First-principles data

When cubic LiAl₃ [Pm-3m] (0.2 atomic percent excess aluminum) is calculated with RPBE + dilute-defect thermodynamics (remark: the same calculation in r2SCAN missed its lab check on diffusion in compounds; a lower path may exist), the effective activation energy at 300 °C of diffusion by the Li vacancy, formation plus migration is 1.66 eV.